Calculated properties

| compound | space group | system | functional | remark | result |
|---|---|---|---|---|---|
| Al3 Co1 Ni1 | #44 | - | PBEsol | - | density of states within about 0.2 eV of the Fermi level 0.603 states/eV per atom |
| In1 Mg2 Rh3 | #65 | (1 0 0) slab, 11.0 Å thick layer | LDA | - | density of states within about 0.2 eV of the Fermi level 0.541 states/eV per atom |
| Ag2 Al1 Ba1 Se4 | #23 | - | mTASK | - | density of states within about 0.2 eV of the Fermi level 0.327 states/eV per atom |
| Ag3 Ba2 S2 Se2 | #139 | (1 0 0) slab, 9.5 Å thick layer | PBEsol | - | density of states within about 0.2 eV of the Fermi level 0.289 states/eV per atom |
| Ga2 Ti1 | - | film, in (001) orientation,, approximately 12 Å thick, with In on the outermost Ga sites | r2SCAN | - | density of states within about 0.2 eV of the Fermi level 0.417 states/eV per atom |
| TaV2Ru | F-43m | - | r2SCAN | - | density of states within about 0.2 eV of the Fermi level 0.641 states/eV per atom; mean Fermi velocity 4.430 10⁵ m/s |
| monoclinic Pt3Si | - | (1 1 0) slab, 13.6 Å thick layer | r2SCAN | - | density of states within about 0.2 eV of the Fermi level 0.469 states/eV per atom |
| NiAsS | Pca21 | (100) surface, 5.6 Å film | r2SCAN+SOC | - | density of states within about 0.2 eV of the Fermi level 0.544 states/eV per atom |
| Ca1 La5 Mg4 | #123 | (1 1 0) slab, 8.3 Å thick layer | PBEsol | doubtful | density of states within about 0.2 eV of the Fermi level 1.249 states/eV per atom |
| Ca1 Cu1 Y2 | #123 | (1 1 0) slab, 7.4 Å thick layer | HSEsol+SOC | - | density of states within about 0.2 eV of the Fermi level 0.645 states/eV per atom |
| Au1 Mg2 Y1 | #63 | (0 0 1) slab, 12.0 Å thick layer | r2SCAN | - | density of states within about 0.2 eV of the Fermi level 0.643 states/eV per atom |
| Mo2 Nb1 W3 | #123 | (1 1 0) slab, 8.9 Å thick layer | HSE06 | - | density of states within about 0.2 eV of the Fermi level 0.514 states/eV per atom |
| Au5Cu | P4/mmm | (110) surface, 4.0 Å film | PBEsol | - | density of states within about 0.2 eV of the Fermi level 0.346 states/eV per atom |
| O2 Sc2 Sn1 | #139 | (1 0 0) slab, 5.3 Å thick layer | rVV10 | - | density of states within about 0.2 eV of the Fermi level 0.445 states/eV per atom |
| Mo4 Ta5 V1 | #123 | (1 0 1) slab, 9.4 Å thick layer | PBEsol | - | density of states within about 0.2 eV of the Fermi level 1.037 states/eV per atom |
| Ta7 V6 | #166 | (10-11) slab, 12.9 Å thick layer | BEEF-vdW | - | density of states within about 0.2 eV of the Fermi level 1.201 states/eV per atom |
| Nb5Se4 | I4/m | - | HSE06 | - | density of states within about 0.2 eV of the Fermi level 0.401 states/eV per atom |
| Ga2 La1 Ni1 Ru1 | #129 | (1 0 0) slab, 4.3 Å thick layer | PBEsol | doubtful | density of states within about 0.2 eV of the Fermi level 0.487 states/eV per atom |
| Al1 Au2 Ti1 | #225 | - | PBEsol | - | density of states within about 0.2 eV of the Fermi level 0.569 states/eV per atom; mean Fermi velocity 4.229 10⁵ m/s |
| Ga2 Pt4 Sr1 | #136 | (0 0 1) slab, 10.0 Å thick layer | PBEsol | doubtful | density of states within about 0.2 eV of the Fermi level 0.394 states/eV per atom |
| Pd2 Sn1 Ti1 | - | film, in (110) orientation,, approximately 9 Å thick, with Fe on the outermost Pd sites | r2SCAN | doubtful | density of states within about 0.2 eV of the Fermi level 0.615 states/eV per atom; spin polarisation near the Fermi level -13.32 %; largest spin moment on one atom 2.894 μB |
| Au2 Ba1 Mg1 Zn2 | #164 | - | HSE06 | - | density of states within about 0.2 eV of the Fermi level 0.449 states/eV per atom |
| InSn3 | P63/mmc | (0001) surface, 10.9 Å film | r2SCAN | doubtful | density of states within about 0.2 eV of the Fermi level 0.428 states/eV per atom |
| As1 Bi2 Te1 | #166 | - | v2-sregTM | doubtful | density of states within about 0.2 eV of the Fermi level 0.623 states/eV per atom; mean Fermi velocity 8.783 10⁵ m/s |